We ran HSE06 on the (10-10) surface plane of hexagonal Ta2CoAl3 (space group P63/mmc) (4.4-Å-thick slab) and found that its net spin moment is 0.1 Bohr magnetons per atom. When rhombohedral MnFe2Ni2 (space group R-3m) is calculated with HSE06, the net spin moment is 2.4 Bohr magnetons per atom. When the (100) surface of Pu2Rh2In (space group P4/mbm) (11.1 Å film) is calculated with LDA, the net spin moment is 2.0 Bohr magnetons per atom. We ran HSEsol on the (110) surface of CrNi5Zn4 (space group P4/mmm) (5.5 Å film) and found that its net spin moment is 0.5 Bohr magnetons per atom. We ran r2SCAN on the (10-10) surface plane of trigonal IrCo (space group P-3m1) (4.6-Å-thick slab) and found that its net spin moment is 1.2 Bohr magnetons per atom. We ran HSE06 on a (001) film of ZrTiSn (ca. 8 Å thick, in the ordered crystal's own setting) and found that its net spin moment is 0.7 Bohr magnetons per atom. When the (11-20) surface plane of trigonal RbNiInCl6 (space group P312) (9.5-Å-thick slab) is calculated with HSE06, the net spin moment is 0.2 Bohr magnetons per atom. We ran HSE06 on a (100) film of Mn2Hg5 (≈10-Å-thick layer) and found that its net spin moment is 1.2 Bohr magnetons per atom. We ran HSE06 on a (10-10) film of Zr6AlAs2 (~13 Å thick, indexed on the ordered crystal's axes, outermost Zr replaced by Ti) and found that its net spin moment is 0.2 Bohr magnetons per atom. When the (11-20) surface plane of trigonal RuRh3Co2 (space group P3m1) (5.3-Å-thick slab) is calculated with r2SCAN, the net spin moment is 1.3 Bohr magnetons per atom. We ran TASK on trigonal SrRuNiO6 (space group P312) and found that its net spin moment is 0.2 Bohr magnetons per atom. We ran PBEsol on the (10-11) surface plane of rhombohedral RhCo4 (space group R-3m) (8.8-Å-thick slab) and found that its net spin moment is 1.5 Bohr magnetons per atom. We ran PBEsol on the (1 0 0) surface plane of orthorhombic NbCo5 (space group Cmmm) (3.6-Å-thick slab) and found that its net spin moment is 1.0 Bohr magnetons per atom. We ran rev-vdW-DF2 on Co3Cu3Ni2 (space group P2/m) and found that its net spin moment is 0.7 Bohr magnetons per atom. We ran r2SCAN on the (001) surface of Fe2Ni (space group Pnma) (11.3 Å film) and found that its net spin moment is 2.1 Bohr magnetons per atom. When the (100) surface of IrCo2Pt (space group P4/nmm) (5.6 Å film) is calculated with HSE06 (remark: doubtful: the result may owe much to the strain of another method's geometry), the net spin moment is 1.4 Bohr magnetons per atom. When a (10-11) film of Fe4Ni (≈8-Å-thick layer, film plane {733} in the underlying cubic frame, outermost Fe exchanged for Cu) is calculated with GAM, the net spin moment is 2.1 Bohr magnetons per atom. We ran r2SCAN on rhombohedral Ru2IrCo4 (space group R3m) and found that its net spin moment is 1.2 Bohr magnetons per atom. We ran r2SCAN on the (010) surface of La2NiPtO6 (space group P21/c) (8.5 Å film) and found that its net spin moment is 0.3 Bohr magnetons per atom. We ran HSE06 on monoclinic MnSe2O5 (space group C2/c) and found that its net spin moment is 0.6 Bohr magnetons per atom. When the (1 0 0) surface plane of tetragonal FeCo8 (space group I4/mmm) (11.1-Å-thick slab) is calculated with HSE06 (remark: doubtful: the run may have ended in a false, metastable or unconverged electronic or spin state), the net spin moment is 2.0 Bohr magnetons per atom. When the (1 1 0) surface plane of tetragonal FeIr4Zn (space group P4/mmm) (7.6-Å-thick slab) is calculated with PBEsol (remark: not the ground state), the net spin moment is 0.4 Bohr magnetons per atom. We ran PBEsol on zircon-type NdCrO4 and found that its net spin moment is 0.7 Bohr magnetons per atom. We ran PBEsol on tetragonal CeScSi (space group I4/mmm) (remark: doubtful) and found that its net spin moment is 0.3 Bohr magnetons per atom.